DD-r²SCAN gives the point defect As_{O} in m-hafnium dioxide (O sublattice position coordinated by 3 Hf atoms, mean separation 2.08 Å, total spin magnetization 1 μB (charge state 0), 0 μB (charge state -1)) (remark: one charge is never the lowest (negative U); the host also self-traps holes; such barriers missed their lab check, and real ones can be far lower) a Marcus-theory energy barrier to hole capture, initial charge -1 of 2.32 eV. r2SCAN meta-GGA gives Co on Si's site in diamond cubic Si in Fd-3m (net spin 1 μB at charge 0 and 2 μB at charge -1) (remark: may be a broken-symmetry spin state; other motions may carry the capture; the carrier changes its orbital on the way; such barriers missed their lab check, and real ones can be far lower) a Marcus-theory energy barrier to hole capture, initial charge -1 of 0.47 eV. HSE06 hybrid DFT gives Ni on Ga's site in wurtzite GaN in P63mc (net spin 3 μB at charge 0 and 2 μB at charge -1) (remark: such barriers missed their lab check, and real ones can be far lower) a Marcus activation energy for electron capture by the defect in charge state 0 of 0.47 eV, a height of the crossing point above the initial-state minimum in the configuration coordinate diagram, hole capture at q = -1 of 0.66 eV and a Marcus-theory energy barrier to hole capture, initial charge -1 of 0.57 eV.